Calculated properties

RuRh₇ [Fm3̄m], Ru_Rh⁰ center (next to 12 Rh), 32-atom host supercell, Rh-rich regime
functional: r2SCAN meta-GGA
energy of formation: -0.16 eV

InSn2Sb3 [I4/mmm]
functional: DFT (PBEsol)
remark: doubtful
DOS within ~0.4 eV of EF: 0.481 states/eV per atom

Sr2TiCrO6 [Fm-3m], S substituting for O, 1 in 24
functional: r2SCAN meta-GGA
⟨d⟩ from the doped site to its 2 NNs: 2.235 Å
change in average atomic volume: 4.772 %

CeRu₄Sn₆ [I4̄2m], (001)-oriented surface, 14.6 Å thick layer
functional: DFT (PBEsol)
surface energy σ: 1.57 J/m^2

Ca2Au3Zn4Al [P-4m2], neutral Al-on-Au antisite (5-fold site), 30-atom cell, from the pure elements
functional: PET-MAD-S 1.6 (machine-learned potential)
energy of formation: 1.05 eV

ZrNiZn₃ [P2₁/m]
functional: PET-OMat-S (machine-learned potential)
mean atomic volume: 15.3 Å³/atom

ordered GaSe₀.₅S₀.₅ [P2/m], 2D sheet, thickness of 2 layers
functional: HSE06+D3(BJ)
conduction band minimum below the vacuum level: 3.54 eV

CsRbAs₃ [Fmmm]
functional: r2SCAN meta-GGA
mean atomic volume: 38.4 Å³/atom

MgZr₂N [R3m]
functional: r2SCAN meta-GGA
DOS within ~0.2 eV of EF: 0.569 states/eV per atom
average Fermi velocity: 3.623 10⁵ m/s

Ni₃PtO₈ [P3̄m1]
functional: r2SCAN+rVV10
volumetric mass density: 6.828 g/cm3
avg. NN distance rNN: 1.888 Å
a-axis lattice constant: 5.749 Å
unit-cell parameter c: 4.241 Å
mean nearest-neighbour (NN) distance of nickel for a coordination number of 6: 1.882 Å
mean nearest-neighbour (NN) distance of platinum for a coordination number of 6: 1.993 Å

MoWSi3C5 [Cm]
functional: r2SCAN meta-GGA
volumetric mass density: 6.116 g/cm3
avg. NN distance rNN: 1.923 Å
a-axis lattice constant: 16.08 Å
b: 3.172 Å
unit-cell parameter c: 4.717 Å
β (conventional cell): 106.8 degrees

Zr₄BTe₄ [C2/m], (010)-oriented surface, 3.7 Å thick layer
functional: r2SCAN meta-GGA
DOS within ~0.2 eV of EF: 0.576 states/eV per atom